{"formula": "K4In3GaS8", "sg": "P1", "xc": "PBEsol", "hole effective mass (harmonic mean over directions) [m_0]": 1.026, "enthalpy of mixing ΔH_mix from the Pna21 end members KInS₂ and KGaS₂ [meV/atom]": 1.460}
{"formula": "In₂Al₂BAs₄P", "sg": "Cm", "xc": "r2SCAN", "hole effective mass (harmonic mean over directions) [m_0]": 0.171, "enthalpy of mixing ΔH_mix from the Cm end members In₂Al₂BP₅ and In₂Al₂BAs₅ [meV/atom]": 23.55}